DFT results

mBEEF predicts that the point defect Br_{F} in CsF6Re (R-3) (site fraction 1/18) has a calculated largest gap near E_F of 1.383 eV and a calculated energy separation between the highest filled and lowest empty states of 0.218 eV.
LDA gives LaMg8Zn4 (I4/mmm) (remark: doubtful) a near-Fermi-level density of states (DOS, window half-width ≈ 0.4 eV) of 0.333 states/eV per atom.
LDA predicts that a (101)-oriented surface of La4Sc (I4/mmm) (3.6 Å thick film) (remark: doubtful: it includes the strain energy of another functional's geometry) has a γ_surf of 1.13 J/m^2.
r²SCAN predicts that the (110) surface of LaAu2 (Imma) (3.9 Å film) has a γ_surf of 1.04 J/m^2.
SG4 predicts that a (11-20)-oriented surface of AlF6K2 (P-3m1) (11.2 Å thick film) has a WF of 8.03 eV.
GGA-PBEsol predicts that SrSnSe3 (C2) has a lattice parameter a of 5.467 Å, a b lattice parameter of 10.10 Å, a length of lattice vector c of 5.548 Å, a theoretical density of 4.807 g cm⁻³, an average nearest-neighbor distance of 2.819 Å and an average bond length from Sr to its 7 closest atoms of 3.208 Å.
r²SCAN predicts that a neutral Al vacancy (12-fold site) in NiCuAl4 (P-3m1) (24-atom cell) has a near-Fermi-level density of states (DOS, window half-width ≈ 0.4 eV) of 0.368 states/eV per atom.
SCAN predicts that a (11-20)-oriented surface of ordered Mg0.8Zn0.2Se (R3m) (8.3 Å thick film) has an IP of 6.35 eV.
HSE12s gives the (100) surface of Ag2HgGeTe4 (I-42m) (12.7 Å film) a calculated direct gap E_g,dir of 1.198 eV.
GGA-PBEsol predicts that In2MgP2 (P6_3/mmc) (remark: without LO-TO splitting) has a highest optical phonon frequency at Γ of 285 1/cm.
M06-SX predicts that the point defect Ca_{Na} in CrLi2NaO4 (I-42m) (site fraction 1/4) (remark: doubtful) has a calculated largest gap near E_F of 1.125 eV.
HSE gives a (001)-oriented surface of Br2Cl2MgRb2 (I4/mmm) (8.4 Å thick film) a calculated direct gap E_g,dir of 5.669 eV.